## SnHfZn₂O₆ (#146), +1.6% equibiaxial strain in (10-10), other strain components zero
r²SCAN results
remark: doubtful
orientationally averaged effective hole mass (harmonic average): 1.988 m₀

## Hf₂SSe₃ (#156)
rev-vdW-DF2 results
orientationally averaged effective hole mass (harmonic average): 0.251 m₀

## CsI (Fm-3m), +3% biaxial strain in the (001) plane
r²SCAN results
orientationally averaged effective hole mass (harmonic average): 1.464 m₀
strain energy Es: 7.117 meV/atom
half-trace of the in-plane stress tensor (compression negative): 0.616 GPa

## Mo₃WSe₂Te₆ (#44), under +1.5% shear between [001] and [100]
rVV10 results
remark: doubtful
orientationally averaged effective hole mass (harmonic average): 1.337 m₀

## WMo3S8 (Imm2), +0.8% biaxial strain in the (010) plane
PBE+D3(BJ) results
orientationally averaged effective hole mass (harmonic average): 0.664 m₀
strain energy Es: 1.777 meV/atom
half-trace of the in-plane stress tensor (compression negative): 2.238 GPa

## Sn₃ZrS₈, two-dimensional crystal, under an in-plane biaxial strain of +2.4%
LDA results
orientationally averaged effective hole mass (harmonic average): 0.387 m₀

## TaBiSn₂O₆ (#25)
r2SCAN+rVV10 results
remark: doubtful
orientationally averaged effective hole mass (harmonic average): 0.744 m₀

## HgCaMg₂O₄ (#160), pressure: 20 GPa
vdW-DF results
remark: doubtful
orientationally averaged effective hole mass (harmonic average): 1.402 m₀

## HfSnO₄ (#113)
optB88-vdW results
orientationally averaged effective hole mass (harmonic average): 1.780 m₀

## ZrS₂ (#164), pressure: 3 GPa
PBE+D3(BJ) results
orientationally averaged effective hole mass (harmonic average): 0.433 m₀
Voigt–Reuss–Hill shear modulus: 38.82 GPa
Young's modulus E in the Hill approximation: 96.01 GPa
elastic stiffness c11: 155.8 GPa
elastic stiffness c12: 34.56 GPa

## ZrSiO₄ (#65), pressure: 3 GPa
PBE results
orientationally averaged effective hole mass (harmonic average): 1.692 m₀

## Sn₂GeSi (#115)
r2SCAN+rVV10 results
remark: doubtful: the gap is so narrow that the bands may be inverted
orientationally averaged effective hole mass (harmonic average): 0.051 m₀

## ZnCdTe₂ (#164)
r2SCAN+rVV10 results
orientationally averaged effective hole mass (harmonic average): 0.348 m₀

## LaAsIn₂O₆ (#164)
PBEsol results
orientationally averaged effective hole mass (harmonic average): 2.190 m₀

## Al₄GaP₅ (#160)
LDA results
orientationally averaged effective hole mass (harmonic average): 0.311 m₀

## Ga₃PAs₂ (#8), uniaxially strained by +1.2% along [001]
GLLB-SC results
orientationally averaged effective hole mass (harmonic average): 0.153 m₀

## AlGa₃As₃P (#38)
r2SCAN+D4 results
orientationally averaged effective hole mass (harmonic average): 0.190 m₀

## Zr₂PbBaO₆ (#25), (100) plane strained biaxially by +3%
PBEsol results
remark: doubtful
orientationally averaged effective hole mass (harmonic average): 1.459 m₀

## CsLiZnF4 (P4/mmm)
r²SCAN results
orientationally averaged effective hole mass (harmonic average): 1.720 m₀

## CdInAlO4 (R3m)
PBE+D3(BJ) results
orientationally averaged effective hole mass (harmonic average): 2.783 m₀

## GaIn₃Te₂Se₂ (#156)
r2SCAN+rVV10 results
orientationally averaged effective hole mass (harmonic average): 0.154 m₀

## Ta₃SbN₄O₄ (#8)
WC results
orientationally averaged effective hole mass (harmonic average): 1.277 m₀

## Ruddlesden–Popper Ti₂Sr₃O₇, -2.4% axial strain along [110] at fixed cross-section
PBE results
orientationally averaged effective hole mass (harmonic average): 1.416 m₀
strain energy Es: 6.815 meV/atom
tension-positive uniaxial stress: -6.705 GPa

## Ge₈SSe₄Te₃ (#6)
SCAN results
orientationally averaged effective hole mass (harmonic average): 0.439 m₀

## TiSnPb₂O₆ (#123)
PBE results
remark: doubtful
orientationally averaged effective hole mass (harmonic average): 1.422 m₀

## ZrO2 (I41/amd), on the lattice of TiO2
LDA results
remark: doubtful
orientationally averaged effective hole mass (harmonic average): 0.927 m₀

## 4H-ZnS (P63mc)
PBEsol results
orientationally averaged effective hole mass (harmonic average): 0.391 m₀
measured: ZnS (phase not stated): hole mass 0.58 m_e

## AuAgLi₃H₅ (#44)
PBE+D3(BJ) results
remark: doubtful
orientationally averaged effective hole mass (harmonic average): 0.816 m₀

## ZrPI, two-dimensional crystal, under an in-plane biaxial strain of +2%
LDA results
orientationally averaged effective hole mass (harmonic average): 0.337 m₀
strain energy Es: 7.138 meV/atom
avg. in-plane σ2D (tension > 0): 1.309 N/m

## Zn₅Cd₅S₂Te₈ (#8), +2% equibiaxial strain in (100), other strain components zero
PBEsol results
remark: doubtful: the gap is so narrow that the bands may be inverted
orientationally averaged effective hole mass (harmonic average): 0.164 m₀

## Al₄GaInN₆ (#8), (010) plane strained biaxially by -2%
PBE results
orientationally averaged effective hole mass (harmonic average): 0.622 m₀
strain energy Es: 10.58 meV/atom
half-trace of the in-plane stress tensor (compression negative): -7.174 GPa

## Hf2SnSiO8 (I-4m2), +1.2% uniaxial strain along [110]
PBE results
remark: doubtful
orientationally averaged effective hole mass (harmonic average): 3.700 m₀